DFT results

Task: estimate the PBEsol result for Li2SnTe3 (space group Cm) (Imm2 ordering).
Answer: mean atomic volume 31.7 Å³/atom